Calculated properties

a-SiO2 slab with 4.1 surface OH per nm², reaction O-H* + Mo(cht)(CO)3 → O-Mo(CO)3(cht·H)* (Mo(cht)(CO)3 = tricarbonyl(cycloheptatriene)molybdenum) at a full inhibitor layer of acetic acid (bound by AcOH + OH* → C2H3O2* + H2O; 3.4 per nm²), less one molecule per cell,, cell footprint 1.45 nm² by r2SCAN+rVV10 (remark: not checked against measurements; one patch of a glass that a learned potential made; the slab has a lower form) -> saddle-point energy relative to the isolated reactants 0.37 eV, Ea from the adsorbed state 1.15 eV, ETS(inhibited) − ETS(uninhibited), each at its best site 0.32 eV, reaction energy from the separated reactants to the adsorbed products -0.40 eV
amorphous Si3N4 with 4.3 NH2 and 4.3 NH per nm², reaction [C4H10N]H* + HfCp(NMe2)3 → [C4H10N]Hf(C5H5)(NMe2)2* + HNMe2 (HfCp(NMe2)3 = (cyclopentadienyl)tris(dimethylamido)hafnium) at a full inhibitor layer of butylamine (bound by BuNH2 → C4H11N*; 1.7 per nm²), less one molecule per cell,, 1.16 nm² cell by optB88-vdW//r2SCAN+rVV10 (remark: not checked against measurements; its edge-sharing tetrahedra may be unusually reactive; one patch of a glass that a learned potential made; the slab has a lower form) -> saddle-point energy relative to the isolated reactants -0.68 eV, Ea from the adsorbed state 0.78 eV, reaction energy from the separated reactants to the adsorbed products -0.95 eV, reaction energy between isolated reactants and isolated products -0.92 eV
W(110) (clean surface), reaction MoCl5 → MoCl4* + Cl* at a full inhibitor layer of aniline (bound by aniline → C6H6N* + ½ H2; 2.0 per nm²), cell footprint 1.48 nm² by rev-vdW-DF2//r2SCAN+rVV10 (remark: not checked against measurements; an unconfirmed saddle; its electronic state is in doubt; other bonds change too) -> saddle-point energy relative to the isolated reactants -4.47 eV, ETS(inhibited) − ETS(uninhibited), each at its best site 1.67 eV
a-Al2O3 slab with 7.2 surface OH per nm², reaction WF6 → WF5* + F*, cell footprint 1.11 nm² by HSE06-D3(BJ)//r2SCAN+rVV10 (remark: r2SCAN+rVV10 missed its lab check on barriers; a higher saddle may lie on the way; one patch of a glass that a learned potential made; other bonds change too; the saddle may be that of another motion; the slab has a lower form) -> saddle-point energy relative to the isolated reactants -1.50 eV
a-HfO2 slab with 6.7 surface OH per nm², reaction O-H* + HfCl4 → O-HfCl3* + HCl at a full inhibitor layer of HCOOH (bound by HCOOH + OH* → CHO2* + H2O; 6.7 per nm²), less one molecule per cell,, cell footprint 1.19 nm² by r2SCAN+rVV10 (remark: not checked against measurements; from a constrained structure, not a true saddle; one patch of a glass that a learned potential made) -> saddle-point energy relative to the isolated reactants 0.91 eV, Ea from the adsorbed state 2.24 eV, ETS(inhibited) − ETS(uninhibited), each at its best site 2.55 eV
Ru(0001) (clean surface), reaction [C4H10O3P]H* + HfI4 → [C4H10O3P]HfI3* + HI at a full inhibitor layer of butylphosphonic acid (bound by BuPO3H2 → PC4H10O3* + ½ H2; 5.7 per nm²), cell footprint 1.57 nm² by optB88-vdW//r2SCAN+rVV10 (remark: not checked against measurements; from a constrained structure, not a true saddle; the reference layer relaxed to a lower form) -> saddle-point energy relative to the isolated reactants 3.42 eV, Ea from the adsorbed state 4.14 eV
a-TiO2 slab with 4.1 surface OH per nm², reaction O-[C3H9Si]* + Ti(NMe2)4 → O-Ti(NMe2)3* + [C3H9Si]NMe2 (Ti(NMe2)4 = tetrakis(dimethylamido)titanium) at a full inhibitor layer of (dimethylamino)trimethylsilane (bound by SiMe3(NMe2) + H* → SiC3H9* + C2H7N; 3.4 per nm²), cell footprint 1.46 nm² by r2SCAN+rVV10 (remark: not checked against measurements; an unconfirmed saddle; one patch of a glass that a learned potential made) -> saddle-point energy relative to the isolated reactants 1.48 eV, Ea from the adsorbed state 2.11 eV
Cu(111) (clean surface), reaction HfCl4 → HfCl3* + Cl* at a full inhibitor layer of pyridine (bound by pyridine → C5H4N* + ½ H2; 4.7 per nm²), less one molecule per cell,, cell footprint 1.48 nm² by optB88-vdW//r2SCAN+rVV10 (remark: not checked against measurements; the inhibitors move aside, over an unknown barrier; the top may be a constrained point on the way into the layer) -> saddle-point energy relative to the isolated reactants -0.69 eV, ETS(inhibited) − ETS(uninhibited), each at its best site 0.01 eV
bare TiN(100) slab, reaction [C2H5O]* + Mo(NtBu)2(NMe2)2 → NMe2* + [C2H5O]Mo(NtBu)2(NMe2) (Mo(NtBu)2(NMe2)2 = bis(tert-butylimido)bis(dimethylamido)molybdenum) at a full inhibitor layer of ethanol (bound by EtOH → C2H5O* + ½ H2; 6.7 per nm²), less one molecule per cell,, cell footprint 1.78 nm² by r2SCAN+rVV10 (remark: not checked against measurements; from a constrained structure, not a true saddle) -> saddle-point energy relative to the isolated reactants 1.89 eV, Ea from the adsorbed state 2.60 eV